{"compound": "amorphous Si3N4 with 4.3 NH2 and 4.3 NH per nm²", "system": "reaction [C7H5O2]* + MoCl5 → Cl* + [C7H5O2]MoCl4 at a full inhibitor layer of benzoic acid (bound by PhCOOH + NH2* → C7H5O2* + NH3; 4.3 per nm²), 1.16 nm² cell, gas at 10 Pa", "method": "transition-state theory on rev-vdW-DF2//r²SCAN+rVV10", "remark": "not checked against measurements; from a constrained structure, not a true saddle; its edge-sharing tetrahedra may be unusually reactive; one patch of a glass that a learned potential made; the slab has a lower form; with estimated vibrations", "log10 of the rate constant of the reaction from the adsorbed state in s⁻¹ (400 °C)": -21.0}
{"compound": "amorphous HfO2 with 6.7 OH per nm²", "system": "reaction O-H* + HfCp2Cl2 → O-Hf(C5H5)2Cl* + HCl (HfCp2Cl2 = dichlorobis(cyclopentadienyl)hafnium) at a full inhibitor layer of aniline (bound by aniline + OH* → C6H6N* + H2O; 4.2 per nm²), less one molecule per cell,, 1.19 nm² cell, gas at 10 Pa", "method": "transition-state theory on HSE06-D3(BJ)//r²SCAN+rVV10", "remark": "not checked against measurements; from a constrained structure, not a true saddle; one patch of a glass that a learned potential made; with estimated vibrations", "log10 of the rate constant of the reaction from the adsorbed state in s⁻¹ (250 °C)": -3.3}
{"compound": "clean TiN(100) surface", "system": "reaction RuCp2 → C10H9Ru* + H* (by C-H scission, with the H going to the surface's N; RuCp2 = bis(cyclopentadienyl)ruthenium) at a full inhibitor layer of ethanol (bound by EtOH → C2H5O* + ½ H2; 6.7 per nm²), 1.78 nm² supercell, gas pressure 10 Pa", "method": "transition-state theory on optB88-vdW//r²SCAN+rVV10", "remark": "not checked against measurements; from a constrained structure, not a true saddle; with estimated vibrations", "log10 of the rate constant of the reaction from the adsorbed state in s⁻¹ (250 °C)": -28.9}
{"compound": "bare (110) face of molybdenum", "system": "reaction MoO2Cl2 → MoOCl2* + O* at a full inhibitor layer of 3-hexyne (bound by hexyne → C6H9* + ½ H2; 3.3 per nm²), 1.54 nm² supercell, gas pressure 10 Pa", "method": "transition-state theory on optB88-vdW//r²SCAN+rVV10", "remark": "not checked against measurements; from a constrained structure, not a true saddle; the adsorbed precursor is ionized, so this holds only at about one per cell; the top may be a constrained point on the way into the layer; with estimated vibrations", "log10 of the rate constant of the reaction from the adsorbed state in s⁻¹ (400 °C)": 3.8}
{"compound": "methyl-functionalized amorphous SiO2 (model of SiOCH) with 2.8 Si-CH3/nm² and 1.4 OH/nm²", "system": "reaction [C2H3O2]* + Ru(chd)(CO)3 → [C2H3O2]Ru(chd)(CO)2* + CO (Ru(chd)(CO)3 = tricarbonyl(1,3-cyclohexadiene)ruthenium) at a full inhibitor layer of acetic acid (bound by AcOH + OH* → C2H3O2* + H2O; 0.7 per nm²), 1.45 nm² supercell, gas pressure 10 Pa", "method": "transition-state theory on ωB97M-V//r²SCAN+rVV10", "remark": "not checked against measurements; an unconfirmed saddle; one patch of a glass that a learned potential made; the slab may have a lower form; with estimated vibrations", "log10 of the rate constant of the reaction from the adsorbed state in s⁻¹ (250 °C)": -3.1}
{"compound": "bare (110) face of tungsten", "system": "reaction Ru(tmm)(CO)3 → Ru(tmm)(CO)2* + CO* (Ru(tmm)(CO)3 = tricarbonyl(trimethylenemethane)ruthenium) at a full inhibitor layer of pyridine (bound by pyridine → C5H4N* + ½ H2; 4.7 per nm²), less one molecule per cell,, 1.48 nm² supercell, gas pressure 10 Pa", "method": "transition-state theory on optB88-vdW//r²SCAN+rVV10", "remark": "not checked against measurements; from a constrained structure, not a true saddle; with estimated vibrations", "log10 of the rate constant of the reaction from the adsorbed state in s⁻¹ (250 °C)": -8.2}
{"compound": "wurtzite-structure (B4) CoO(0001) with 5.7 bridging OH per nm², standing in for the native oxide of cobalt", "system": "reaction [C4H9S]* + Hf(NMe2)4 → NMe2* + [C4H9S]Hf(NMe2)3 (Hf(NMe2)4 = tetrakis(dimethylamido)hafnium) at a full inhibitor layer of butanethiol (bound by BuSH + OH* → C4H9S* + H2O; 5.7 per nm²), less one molecule per cell,, 1.40 nm² supercell, gas pressure 10 Pa", "method": "transition-state theory on rev-vdW-DF2//r²SCAN+rVV10", "remark": "not checked against measurements; from a constrained structure, not a true saddle; this method nearly closes the oxide's gap; with estimated vibrations", "log10 of the rate constant of the reaction from the adsorbed state in s⁻¹ (250 °C)": -38.1}
{"compound": "OH-terminated amorphous Al2O3 (7.2 OH nm⁻²)", "system": "reaction GaMe3 → GaMe2* + Me* (GaMe3 = trimethylgallium), 1.11 nm² supercell, gas pressure 10 Pa", "method": "transition-state theory on ωB97M-V//r²SCAN+rVV10", "remark": "r2SCAN+rVV10 missed its lab check on sticking probabilities; includes a surface proton's move; one patch of a glass that a learned potential made; other bonds change too; the slab has a lower form; with estimated vibrations", "log10 of the rate constant of the reaction from the adsorbed state in s⁻¹ (250 °C)": -2.8}
{"compound": "amorphous MoO3 slab with a surface OH density of 4.1 per nm², modeling the native oxide on molybdenum", "system": "reaction O-H* + HfCp2Me2 → O-Hf(C5H5)2Me* + CH4 (HfCp2Me2 = bis(cyclopentadienyl)dimethylhafnium), 1.46 nm² supercell, gas pressure 10 Pa", "method": "transition-state theory on HSE06-D3(BJ)//r²SCAN+rVV10", "remark": "r2SCAN+rVV10 missed its lab check on sticking probabilities; an upper limit; from a constrained structure, not a true saddle; one patch of a glass that a learned potential made; with estimated vibrations", "log10 of the rate constant of the reaction from the adsorbed state in s⁻¹ (250 °C)": 4.3}
{"compound": "OH-terminated amorphous Ta2O5 (4.7 OH nm⁻²)", "system": "reaction Ru(EtCp)(dmpd) → Ru(EtCp)* + dmpd* (Ru(EtCp)(dmpd) = (2,4-dimethylpentadienyl)(ethylcyclopentadienyl)ruthenium), 1.27 nm² supercell, gas pressure 10 Pa", "method": "transition-state theory on HSE06-D3(BJ)//r²SCAN+rVV10", "remark": "r2SCAN+rVV10 missed its lab check on sticking probabilities; a lower path may exist; one patch of a glass that a learned potential made; the slab has a lower form; with estimated vibrations", "log10 of the rate constant of the reaction from the adsorbed state in s⁻¹ (250 °C)": -14.0}
{"compound": "Cu2O(100) with bridging OH at an areal density of 5.6/nm², standing in for copper's native oxide", "system": "reaction Mo(NMe2)4 → Mo(NMe2)3* + NMe2* (with further changes of bonds; Mo(NMe2)4 = tetrakis(dimethylamido)molybdenum), 1.43 nm² supercell, gas pressure 10 Pa", "method": "transition-state theory on HSE06-D3(BJ)//r²SCAN+rVV10", "remark": "r2SCAN+rVV10 missed its lab check on sticking probabilities; a lower path may exist; its electronic state is in doubt; with estimated vibrations", "log10 of the rate constant of the reaction from the adsorbed state in s⁻¹ (250 °C)": 2.4}
{"compound": "bare (0001) face of ruthenium", "system": "reaction [C4H9S]* + Hf(MeCp)2Me(OMe) → Me* + [C4H9S]Hf(MeCp)2(OMe) (Hf(MeCp)2Me(OMe) = methoxo(methyl)bis(methylcyclopentadienyl)hafnium) at a full inhibitor layer of butanethiol (bound by BuSH → C4H9S* + ½ H2; 5.7 per nm²), 1.57 nm² supercell, gas pressure 10 Pa", "method": "transition-state theory on rev-vdW-DF2//r²SCAN+rVV10", "remark": "not checked against measurements; an inhibitor lifts off the surface, over an unknown barrier; from a constrained structure, not a true saddle; with estimated vibrations", "log10 of the rate constant of the reaction from the adsorbed state in s⁻¹ (250 °C)": -56.6}
{"compound": "amorphous Si2N2O surface terminated with 1.7 NH2, 3.4 OH and 3.4 NH groups per nm²", "system": "reaction N-H* + SiHCl3 → N-SiHCl2* + HCl, 1.18 nm² supercell, gas pressure 10 Pa", "method": "transition-state theory on HSE06-D3(BJ)//r²SCAN+rVV10", "remark": "r2SCAN+rVV10 missed its lab check on sticking probabilities; includes a surface proton's move; its edge-sharing tetrahedra may be unusually reactive; one patch of a glass that a learned potential made; the slab has a lower form; with estimated vibrations", "log10 of the rate constant of the reaction from the adsorbed state in s⁻¹ (250 °C)": 8.0}
{"compound": "bare (111) face of copper", "system": "reaction [C6H6N]* + TaCl5 → Cl* + [C6H6N]TaCl4 at a full inhibitor layer of aniline (bound by aniline → C6H6N* + ½ H2; 5.4 per nm²), 1.48 nm² supercell, gas pressure 10 Pa", "method": "transition-state theory on rev-vdW-DF2//r²SCAN+rVV10", "remark": "not checked against measurements; a lower path may exist; an inhibitor lifts off the surface, over an unknown barrier; from a constrained structure, not a true saddle; the top may be a constrained point on the way into the layer; with estimated vibrations", "log10 of the rate constant of the reaction from the adsorbed state in s⁻¹ (400 °C)": -35.2}
{"compound": "amorphous WO3 with 4.1 OH per nm² (a model of tungsten's native oxide)", "system": "reaction Hf(OtBu)4 → Hf(OtBu)3* + OtBu* (Hf(OtBu)4 = tetrakis(tert-butoxo)hafnium), 1.46 nm² cell, gas at 10 Pa", "method": "transition-state theory on ωB97M-V//r²SCAN+rVV10", "remark": "r2SCAN+rVV10 missed its lab check on sticking probabilities; a higher saddle may lie on the way; one patch of a glass that a learned potential made; with estimated vibrations", "log10 of the rate constant of the reaction from the adsorbed state in s⁻¹ (250 °C)": 9.3}